DFT results

rev-vdW-DF2 run on CHC(a) → CH(a) + C(a) on the Si-terminated (111) face of the C54 polymorph of TiSi2 (remark: this method missed its lab check; the surface itself rearranges) finished: Ea from the adsorbed reactant = 0.85 eV
PBE0-D3(BJ) run on gaseous [ZnH(SH)]2 finished: central-atom-to-ligand Zn-H distance = 1.529 angstrom, central-atom-to-ligand Zn-S distance = 2.361 angstrom, intrinsic atomic orbital charge on the central Zn = 1.15 e, Q_Bader of the central Zn = 0.83 e, intramolecular distance between the two central atoms = 3.013 angstrom